AuIF₆ (R3̄) / HSE06 (remark: doubtful: it includes the strain energy of another functional's geometry) / energy relative to the Immm phase: 0.46 meV atom⁻¹
Cu4Al3 (R3) / AM05 (remark: doubtful: it includes the strain energy of another functional's geometry) / energy relative to the Immm phase: 30.92 meV atom⁻¹
Cu₃ZnAl₂ (Imma) / TM (remark: doubtful: it includes the strain energy of another functional's geometry) / energy relative to the Immm phase: -0.28 meV atom⁻¹
Sr₂Pd₂Ag (P4/mbm) / PBEsol / energy relative to the Immm phase: 91.46 meV atom⁻¹
Ti₃Mo (Cmcm) / rVV10 (remark: doubtful: it includes the strain energy of another functional's geometry) / energy relative to the Immm phase: 16.26 meV atom⁻¹
Pb₂SnS₃ (Immm), Imm2 before geometry optimization / r²SCAN (remark: doubtful: the cell's symmetry or starting geometry may have kept it from a lower structure) / energy relative to the Immm phase: 0.00 meV atom⁻¹
Ti₃Ru (Fm3̄m) / TPSS (remark: doubtful: it includes the strain energy of another functional's geometry) / energy relative to the Immm phase: 99.27 meV atom⁻¹